| Crystal | System | Functional | Remark | Segregation energy from a substitutional site in bulk Rh (negative if bound) (most stable site) [eV] |
|---|---|---|---|---|
| titanium solute at the Σ11[1-10](113) symmetrical tilt grain boundary in face-centered cubic rhodium | solute coverage of one atom per 0.84 nm² | PBEsol | the same calculation in r2SCAN missed its lab check | -0.06 |